Computed values

Crystal; Symmetry; System; Method; γ_surf [J/m²]
MgH2OCl2(100) surface; Pnma; film thickness 8.8 Å; HSE06; 0.2